The etch step (*N)2(*NH)Si(SH) + HF(g) + H2O(g) → (*N)2(*NH)SiF + H2O(g) + H2S(g) (HF replacing SH, with H2O as the proton's relay) on β-Si3N4(0001) with 6.0 NH2 and 6.0 NH per nm² (1.50 nm² cell) was studied in rev-vdW-DF2//r2SCAN+rVV10 (remark: r2SCAN+rVV10 missed its lab check on barriers; a barrierless path may exist; a higher saddle may lie on the way), where its reaction barrier measured from the adsorbed initial state equals 1.87 eV.
Within HSE06 ΔSCF on r2SCAN+rVV10 geometries, a Xe atom (bonded to 2 F) of intact adsorbed XeF2 on bare (101) surface of anatase TiO₂ (adsorbed at an areal density of 0.86/nm²) (remark: its lab check passed, but had no case like this; at best metastable, as a reacted form is lower; less sure, as electrons probably drifted into a level that the hole pulls down) is found to have a Xe 3d5/2 core-level binding energy (CLBE, from the surface's pre-adsorption vacuum level, aligned to one measured peak) of 678.75 eV.
An O atom (bonded to 2 Ga and 2 Zn; 2.81 Å from the defect) at interstitial H (charge -1; as a hydroxyl; nearest metals Zn at 2.3 Å, Ga at 2.4 Å, Zn at 2.9 Å, Ga at 2.9 Å and Ga at 3.1 Å) in amorphous Ga-Zn mixed oxide with a molar Ga-to-Zn ratio of 2:1 was studied in DFT (r2SCAN) (remark: such values missed their lab check; a learned potential made the glass; metals trap two of the electrons; includes a lasting rearrangement of the glass), where its ¹⁷O NMR quadrupolar coupling parameter C_Q equals 2.27 MHz and its EFG asymmetry parameter η equals 0.47.
Within binary-encounter-Bethe (BEB) theory on G0W0 levels//ωB97X-D3(BJ), gaseous WCl3Br (name: bromotrichlorotungsten) (remark: not checked against measurements) is found to have a Maxwellian electron-impact ionization rate coefficient at Te = 2 eV of 5.8e-16 m³/s, a Maxwellian electron-impact ionization rate coefficient at Te = 3 eV of 4.6e-15 m³/s, a Maxwellian electron-impact ionization rate coefficient at Te = 5 eV of 2.9e-14 m³/s and a Maxwellian electron-impact ionization rate coefficient at Te = 10 eV of 1.5e-13 m³/s.
the gas-phase dissociation SiCl3(StBu) → SiCl3 + StBu was studied in CCSD(T)//ωB97X-D3(BJ) (remark: not checked against measurements), where its bond dissociation energy at 0 K equals 3.78 eV.
Within DFT (r2SCAN), P-doped ZnO (P63mc, 1.39% of Zn sites substituted, 5.9×10²⁰ cm⁻³) (neutral dopants in a periodic supercell, lattice constants fixed at the undoped r2SCAN values, 3m site symmetry, without SOC) (remark: the same calculation in HSE06 missed its lab check) is found to have a theoretical ΔEg (undoped host, same electron density, jellium background) of -0.037 eV, an optical band gap widening (undoped host, same electron concentration, jellium background) of 1.621 eV, a conductivity effective mass of the undoped host with an equal electron concentration in jellium of 0.522 m0 and an unscreened free-carrier plasma energy of the undoped crystal with as many electrons and a uniform neutralising background of 2.16 eV.
Within ωB97M-V//ωB97X-D3(BJ), the metathesis reaction NbI₅ + TiCl₄ → NbClI₄ + TiCl₃I in the gas phase (remark: not checked against measurements) is found to have a molar reaction enthalpy ΔrH at T = 298 K of 0.5 kJ/mol, a molar Gibbs energy change on reaction at 100 °C and a pressure of 1 bar of -6.3 kJ/mol, a molar Gibbs energy change on reaction at 200 °C and a pressure of 1 bar of -8.2 kJ/mol, a molar Gibbs energy change on reaction at 300 °C and a pressure of 1 bar of -10.2 kJ/mol and a molar Gibbs energy change on reaction at 400 °C and a pressure of 1 bar of -12.2 kJ/mol.
Within PBE0-D3(BJ)/SMD//B3LYP-D4, the oxidative reaction of HOCl with the Si–H bond of the silicon model cluster SiH(SiH₃)₂–H in aqueous medium (+3 explicit H2O, 1 M etchant, 1-step oxidation) (remark: this method missed its lab check) is found to have a Gibbs energy of the transition state relative to the separated reactants (Si-O forms, H-O forms, Si-H breaks, O-Cl breaks and H transfer, 25 °C) of 110.8 kJ/mol.
Within HSE06 on r2SCAN geometries, a Ga atom (bonded to 4 O; 1.75 Å from the defect) at an O vacancy (charge +2; the missing O was bonded to 1 In and 2 Ga; nearest metals Ga at 1.7 Å, Ga at 1.8 Å, In at 2.1 Å, Ga at 2.9 Å and Ga at 3.2 Å) in amorphous In-Ga mixed oxide with a molar In-to-Ga ratio of 1:1 (remark: such values missed their lab check; a learned potential made the glass; includes a lasting rearrangement of the glass) is found to have a ⁷¹Ga quadrupolar coupling constant C_Q of 17.8 MHz.
Within LAK on r2SCAN geometries, an In atom (bonded to 6 O; 3.04 Å from the defect) at interstitial H (charge +1; as a hydroxyl; nearest metals Ga at 2.3 Å, Ga at 2.6 Å, In at 2.7 Å, Ga at 2.8 Å and In at 3.0 Å) in amorphous In-Ga-Zn-O (In:Ga:Zn = 1:2:1) (remark: such values missed their lab check, which had only other elements; a learned potential made the glass) is found to have an indium-115 quadrupolar coupling C_Q of -177 MHz.
the reaction MoO2I2(g) + 2 NH3(g) → Mo(s) + H2(g) + I2(g) + N2(g) + 2 H2O(g) was studied in ωB97M-V with measured sublimation enthalpies (remark: this method missed its lab check), where its reaction enthalpy at 298 K equals 0.12 eV.
Within r2SCAN on HSE06 geometries, aluminum-site calcium in sapphire (Al₂O₃) (charge +2, spin 3/2, about C3 symmetry, nucleus: Al with 6 O at 1.80 to 2.13 Å, 2.13 Å from the atom with the most spin, mean of 3 alike) (remark: the ground state is unsure) is found to have a ²⁷Al CQ of -6.39 MHz and a spin-up minus spin-down electron count in the atom's Voronoi cell of -0.005 electrons.
Within r2SCAN+rVV10//rev-vdW-DF2, the reaction Sc(Me-amd)3(g) + 1/3 Si3H8(g) → ScSi(s) + 3 C2H4(g) + 6 HCN(g) + 35/6 H2(g) (Me-amd: N,N'-dimethylacetamidinate) (remark: this method missed its lab check, putting depositions too far uphill) is found to have a reaction energy (electronic) of 15.76 eV, a ΔG_rxn (200 °C, each gas at 1 bar) of 5.00 eV, a ΔG_rxn (300 °C, each gas at 1 bar) of 3.11 eV and a ΔG_rxn (400 °C, each gas at 1 bar) of 1.22 eV.
Within hybrid DFT (HSE06), V_Ga near the Al₂SiO₅/GaN(0001) interface (interface 1: Ga-polar GaN(0001) against Al₂SiO₅, site 6.1 Å into GaN with 4 N neighbours) (remark: one site in one model) is found to have a net spin magnetic moment in charge state -3 of 0.00 μB and a minimum nitrogen–nitrogen separation across the vacancy in the -3 charge state of 3.50 Å.
The (111) surface of TiN (Fm-3m) (17.1 Å slab, with a stepped cut in a cell of 5.98 × 5.98 Å at 60°, on one of the slab's two faces, for the Ti atom 1.03 Å below the outermost atom) was studied in DFT (r2SCAN) (remark: r2SCAN probably overstates the clean faces' magnetism), where its Bader charge equals 1.82 e and its d_min(Ti-N) equals 1.929 Å.
Within DFT (r2SCAN), a Zn atom (bonded to 4 O; 3.95 Å from the defect) at interstitial H (charge -1; as H on metal; nearest metals Zn at 1.6 Å, Zn at 1.8 Å, Ga at 3.1 Å, Ga at 3.1 Å and Zn at 3.3 Å) in amorphous Ga-Zn mixed oxide with a molar Ga-to-Zn ratio of 1:1 (remark: not checked against measurements; a learned potential made the glass; usually not the lowest form at this charge; without the cell's charged background, about 0.2 eV higher per unit of positive charge; with the core hole its sign may differ) is found to have a Zn 1s BE shift (initial state only) vs. mean Zn BE of the defect-free film of -0.14 eV and an initial-state Zn 1s core-level binding energy shift relative to the same atom in the defect-free structure of 0.06 eV.
Within DFT (r2SCAN), the vacancy-hydrogen pair (V_S–Hᵢ) in zinc-blende SZn (defect charge of +1) (remark: such values missed their lab check, which had only other elements) is found to have an initial-state EB(defective) − EB(pristine) for Zn 2p, averaged over 2 atoms 1.9 Å from the defect center of 0.54 eV, an initial-state EB(defective) − EB(pristine) for Zn 2p, averaged over 2 atoms 3.1 Å from the defect center of 1.01 eV, an initial-state S 2p core-level binding energy shift relative to the pristine crystal, averaged over 4 atoms at 3.6 Å from the defect center (lower value of 2 inequivalent site types at that distance) of 0.32 eV, an initial-state S 2p core-level binding energy shift relative to the pristine crystal, averaged over 2 atoms at 3.6 Å from the defect center (higher value of 2 inequivalent site types at that distance) of 0.41 eV, an initial-state chemical shift of the sulfur 2p binding energy for one atom 3.9 Å from the centre of the defect, referenced to the perfect lattice of 0.53 eV and an initial-state EB(defective) − EB(pristine) for S 2p, averaged over 4 atoms 4.1 Å from the defect center of 0.57 eV.
Within RPBE//rev-vdW-DF2, the reaction Al(dmap)(CH3)2* → Al(CH3)2* + dmap* on Cu(111) (dmap: 1-dimethylamino-2-propoxide) (remark: this method puts whole depositions too far uphill) is found to have a reaction energy with each species adsorbed separately of 1.22 eV.
Within RPBE on r2SCAN geometries, V migration by the vacancy mechanism in MoN (Pnma) (on Mo's site, paired with a vacancy of Mo, axes b < c < a) is found to have a magnetic moment of V in the lowest-energy state of 0.75 μB.
Within RPBE on r2SCAN+rVV10 geometries, a RuAl(110)/Pca2_1-Hf₀.₅Zr₀.₅O₂(001)/RuAl(110) heterostructure under short-circuit boundary conditions (8 ML (cation planes), ordered, CsCl-type RuAl strained in-plane to the film, sharp interfaces, single domain, cubic-fluorite reference for P, 1/2 extra N per terminal cation at the top interface, P away from the top interface) (remark: not checked against measurements; includes any change in the interface's reconstruction) is found to have an uncorrected reaction energy for N uptake by the stoichiometric interface from N₂ at 0 K of -0.25 eV per N added.
The silicon-zirconium pair (Si_Y–Zr_Y) in C-type O₃Y₂ (charge 0, C1 symmetry, atom: the defect's Si, with 3 O and 3 Y as neighbours) was studied in DFT (r2SCAN), where its highest single-atom vibrational wavenumber with all other atoms frozen equals 546 cm-1, its middle principal Einstein frequency of the atom with the rest of the lattice held fixed equals 521 cm-1 and its single-atom vibrational frequency in the softest direction with all other atoms frozen equals 458 cm-1.
An O atom (neighbours Ga at 1.85 Å (which has 4 O), Zn at 1.99 Å (4 O), In at 2.07 Å (4 O); 2.1 Å from the defect) at an O vacancy (charge +2; the missing O was bonded to 2 In and 1 Zn; nearest metals In at 2.5 Å, In at 2.5 Å, Zn at 2.6 Å, Ga at 2.7 Å and Ga at 3.4 Å) in amorphous In-Ga-Zn-O (In:Ga:Zn = 2:1:1) (convolved with a 1 eV broadening function, energies calibrated on the observed peak of ZnO) was studied in r2SCAN with a full core hole (remark: not checked against measurements; a learned potential made the glass), where its maximum cross-section σ_max of the 1st of 3 O K-edge absorption peaks equals 1.22 Mb, its σ_abs at O K-edge peak 2 of 3 equals 0.51 Mb and its O K-edge XANES intensity at the top of peak 3 of 3 (as a cross section) equals 0.53 Mb.
the gas-phase abstraction Ir(EtCp)(CO)2 + Cl → Ir(cyclo[C(CHCH3)CHCHCHCH])(CO)2 + HCl was studied in ωB97M-V//ωB97X-D3(BJ) (remark: this method missed its lab check on transition metals' reaction enthalpies), where its molar reaction enthalpy ΔrH at T = 298 K equals -58.6 kJ/mol, its molar Gibbs energy change on reaction at 100 °C and a pressure of 1 bar equals -72.5 kJ/mol, its molar Gibbs energy change on reaction at 200 °C and a pressure of 1 bar equals -76.3 kJ/mol, its molar Gibbs energy change on reaction at 300 °C and a pressure of 1 bar equals -80.2 kJ/mol and its molar Gibbs energy change on reaction at 400 °C and a pressure of 1 bar equals -84.0 kJ/mol.
Within ωB97X-D3(BJ), the gas-phase abstraction SiH(N(CH3)2)3 + NH2 → Si(N(CH3)2)3 + NH3 is found to have an entropy of the doublet transition state relative to the separated reactants at 298 K and 1 bar of -120.5 J/(mol K) and a ZPE(TS) − ΣZPE(isolated reactants) for the doublet path of 1.5 kJ/mol.